GGA-PBEsol gives FrCs3Br4 (Cmmm) (-2.25% biaxial strain in the (010) plane) a mean atomic volume of 45 Å3/atom.
r2SCAN meta-GGA predicts that ordered Sn0.25Si0.75O2 (P2/m) has a mean atomic volume of 9 Å3/atom.